Formula & Case & Functional & Remark & E_ads of the molecule (negative = bound) [eV] \\
\hline
bare (110) face of molybdenum & (tert-butylimido)tris(dimethylamido)tantalum adsorbed on a full inhibitor layer of (dimethylamino)trimethylsilane (bound by SiMe3(NMe2) → SiC5H14N* + ½ H2; 2.0 per nm²), less one molecule per cell,, 1.54 nm² of surface per supercell & r2SCAN+rVV10 & not checked against measurements & -2.63 \\
clean TiN(100) & MoCl5 adsorbed on a full inhibitor layer of 1,2-ethanedithiol (bound by ethanedithiol → C2H5S2* + ½ H2; 3.4 per nm²), less one molecule per cell,, 1.78 nm² of surface per supercell & rev-vdW-DF2//r2SCAN+rVV10 & not checked against measurements; the reference layer relaxed to a lower form & -3.18 \\
bare (111) face of copper & (cyclopentadienyl)trimethoxohafnium adsorbed on a full inhibitor layer of aniline (bound by aniline → C6H6N* + ½ H2; 5.4 per nm²), 1.48 nm² of surface per supercell & rev-vdW-DF2//r2SCAN+rVV10 & not checked against measurements & -0.46 \\
amorphous WO3 with 4.1 OH per nm² (a model of tungsten's native oxide), carrying the product of O-H* + RuCpEt(CO)2 → O-Ru(C5H5)(CO)2* + C2H6 & H2 adsorbed, 1.46 nm² of surface per supercell & rev-vdW-DF2//r2SCAN+rVV10 & not checked against measurements; one patch of a glass that a learned potential made; the precursor's own reaction is doubtful & -0.09 \\
tungsten (110) surface with an ordered (2×1) oxygen adlayer in three-fold hollows at half-monolayer coverage & bis(ethylcyclopentadienyl)ruthenium adsorbed on a full inhibitor layer of aniline (bound by aniline → C6H6N* + ½ H2; 3.5 per nm²), 1.70 nm² of surface per supercell & rev-vdW-DF2//r2SCAN+rVV10 & not checked against measurements & -0.45 \\
amorphous InGaZnO4 with 6.9 OH per nm² & (cyclopentadienyl)tris(dimethylamido)hafnium adsorbed, 1.16 nm² cell & optB88-vdW//r2SCAN+rVV10 & not checked against measurements; one patch of a glass that a learned potential made; the slab has a lower form & -2.57 \\
β-Si3N4(0001) with 6.0 Si-H and 6.0 NH per nm² & MoCl5 adsorbed, 1.50 nm² cell & HSE06-D3(BJ)//r2SCAN+rVV10 & not checked against measurements; includes a rearrangement of the surface; the adsorbed molecule has a nearly broken bond & -1.83 \\
hydroxylated monoclinic HfO2(-111), with 2.3 terminal OH and 2.3 bridging OH per nm² & bis(ethylcyclopentadienyl)ruthenium adsorbed on a full inhibitor layer of aniline (bound by aniline + OH* → C6H6N* + H2O; 4.6 per nm²), 1.31 nm² cell & HSE06-D3(BJ)//r2SCAN+rVV10 & not checked against measurements & -0.66 \\
bare (0001) face of ruthenium & bis(cyclopentadienyl)cobalt adsorbed on a full inhibitor layer of butanethiol (bound by BuSH → C4H9S* + ½ H2; 5.7 per nm²), 1.57 nm² of surface per supercell & r2SCAN+rVV10 & not checked against measurements & -0.53 \\
bare (0001) face of cobalt & H2 adsorbed on a full inhibitor layer of acetic acid (bound by AcOH → C2H3O2* + ½ H2; 6.8 per nm²), 1.47 nm² of surface per supercell & optB88-vdW//r2SCAN+rVV10 & r2SCAN+rVV10 missed its lab check on layers' densities and losses; includes a rearrangement of the surface & 0.14 \\
amorphous MoO3, OH coverage 4.1 nm⁻² (native MoOx model) & H2O adsorbed on a full inhibitor layer of butanethiol (bound by BuSH + OH* → C4H9S* + H2O; 4.1 per nm²), 1.46 nm² of surface per supercell & HSE06-D3(BJ)//r2SCAN+rVV10 & r2SCAN+rVV10 missed its lab check on layers' densities and losses; one patch of a glass that a learned potential made & -0.76 \\
amorphous SiO2 with 4.1 Si-CH3 per nm² & tetrakis(ethylmethylamido)hafnium adsorbed, 1.45 nm² cell & r2SCAN+rVV10 & not checked against measurements; one patch of a glass that a learned potential made; the slab may have a lower form & -0.86 \\
Si(110), with one H on each top Si atom & Ge2H6 adsorbed, 1.25 nm² cell & ωB97M-V//r2SCAN+rVV10 & not checked against measurements & -0.32 \\